## aluminum diffusion in bulk face-centered cubic copper
PBEsol results
remark: the same calculation in r2SCAN missed its lab check
energy of the substitutional Al above the most stable state of Al there: 0.00 eV
energy of the pair of substitutional Al and a vacancy on Cu sites above the most stable state of Al there: 1.20 eV

## [Zr(H3SiO4)(OH)(H2O)6]2+ cation in aqueous media, dodecahedral, singlet, ligand bound by 1 O, protonated at O ×3; ligand, in any protonation state: silicate
ωB97M-V/SMD//B3LYP-D4 with no outer waters results
HOMO energy: -11.175 eV
LUMO energy (may be a diffuse state): 0.296 eV
continuum solvation energy: -1002.2 kJ/mol
dipole moment (about the center of mass): 23.31 D